Simulation summary

CrO2 in R3m / rev-vdW-DF2 / strong-absorption onset (α = 10 μm⁻¹) 1.559 eV / power reflection coefficient at 589 nm 53.33 % / refractive index at 589 nm 5.324 / 589 nm extinction coefficient 2.373 / refractive index at 193 nm 2.485 / 193 nm extinction coefficient 2.584
SrCaTi2O6 in P4/mmm, 1 + 1 superlattice / HSE / strong-absorption onset (α = 10 μm⁻¹) 4.187 eV / power reflection coefficient at 589 nm 14.24 % / refractive index at 589 nm 2.212 / 589 nm extinction coefficient 0.000 / refractive index at 193 nm 2.222